crystal & case & method & remark & Q$_{Bader}$(Lu), mean [e] & Q$_{Bader}$(Hf), mean [e] & Q$_{Bader}$(O), mean [e] \\
\hline
P21/c monoclinic phase of HfO$_{2}$ with Lu dopants at 6.25% of cation sites and charge-neutralizing O vacancies at 1.56% of sites & clamped to the polar phase's (111) plane at 0% biaxial strain, in its own lowest orientation, one quasi-random Hf30Lu2O63 cell & r2SCAN+rVV10 & the monoclinic phase is strongly distorted & 2.21 & 2.73 & -1.37 \\